Crystal  Symmetry  Case  Theory  Remark  Electron affinity (EA) [eV]
Pb₂SnSSe₂  No. 44  (100) face, 8.5 Å thin film  PBEsol  -  3.65
GaAl₄N₅  No. 82  (100) face, 3.5 Å thin film  TASK  -  3.67
Rb2PdO2  Immm  (010) surface, 12.3 Å film  LDA  -  1.89
SrMg₂O₃  No. 71  (100) face, 5.0 Å thin film  HISS+SOC  -  2.06
Pb2SnS3  -  (100) film, about 8 Å thick ({110} on the underlying cubic axes), with Cd for the outermost Pb  r²SCAN+rVV10  -  4.06
BaAg₂HfSe₄  No. 23  (001) face, 12.8 Å thin film  TASK  -  2.90
CuIrS₂  No. 12  (100) face, 11.7 Å thin film  PBEsol  -  3.77
Ca5S4Se  C2/m  (010) surface, 4.0 Å film  PBEsol  -  2.11
CsRbPdSe₂  No. 44  (100) face, 3.8 Å thin film  HISS  -  2.57
WMoS₃Se  -  neutral Se-site vacancy in a sheet, 36 atoms/cell  r2SCAN  doubtful  4.81
SrO₃  No. 41  (100) face, 17.6 Å thin film  r²SCAN+D3(BJ)  -  1.47
NaYTl2Cl6  R-3  (11-20) surface, 11.3 Å film  PBEsol  -  3.18